When the germanium–vacancy complex (GeAl–VO) in alpha-Al₂O₃ (charge 0, spin 1/2, about C1 symmetry) is calculated with DD-PBE0 on HSE06 geometries, the integrated spin density summed over all Al sites is 0.35 electrons, the integrated spin density summed over all Ge sites is 0.26 electrons and the integrated spin density summed over all O sites is 0.39 electrons.